Calculated properties

1. MnMg31O32 in Pm-3m, no. 221: harmonic phonons (r²SCAN, with PBEsol+U's Born charges) r2SCAN-calculated lowest optical vibrational frequency at Γ (minus sign for imaginary modes) 184 1/cm, maximum Γ-point phonon frequency ω_max (r²SCAN, no non-analytic term correction) 631 1/cm, ω_min at cell-doubling q-points (r2SCAN, negative if imaginary) 120 1/cm, softest unstable phonon frequency calculated with the r2SCAN functional (negative, or 0 if there is none) 0 1/cm, highest r2SCAN phonon frequency 699 1/cm, phonon DOS centroid (r2SCAN) 396 1/cm
2. Ag2O3 in Fdd2: r²SCAN, harmonic r2SCAN-calculated lowest optical vibrational frequency at Γ (minus sign for imaginary modes) 108 1/cm, maximum Γ-point phonon frequency ω_max (r²SCAN, no non-analytic term correction) 578 1/cm, ω_min at cell-doubling q-points (r2SCAN, negative if imaginary) 66 1/cm, softest unstable phonon frequency calculated with the r2SCAN functional (negative, or 0 if there is none) 0 1/cm, highest r2SCAN phonon frequency 614 1/cm, phonon DOS centroid (r2SCAN) 339 1/cm
3. Cu6Al5 in Cmmm: r²SCAN, harmonic r2SCAN-calculated lowest optical vibrational frequency at Γ (minus sign for imaginary modes) 54 1/cm, maximum Γ-point phonon frequency ω_max (r²SCAN, no non-analytic term correction) 355 1/cm, ω_min at cell-doubling q-points (r2SCAN, negative if imaginary) 26 1/cm, softest unstable phonon frequency calculated with the r2SCAN functional (negative, or 0 if there is none) 0 1/cm, highest r2SCAN phonon frequency 367 1/cm, phonon DOS centroid (r2SCAN) 200 1/cm
4. Sc7Au8MnS16 in C2/m, no. 12: r²SCAN, harmonic r2SCAN-calculated lowest optical vibrational frequency at Γ (minus sign for imaginary modes) 19 1/cm, maximum Γ-point phonon frequency ω_max (r²SCAN, no non-analytic term correction) 427 1/cm, ω_min at cell-doubling q-points (r2SCAN, negative if imaginary) 12 1/cm, softest unstable phonon frequency calculated with the r2SCAN functional (negative, or 0 if there is none) 0 1/cm, highest r2SCAN phonon frequency 427 1/cm, phonon DOS centroid (r2SCAN) 200 1/cm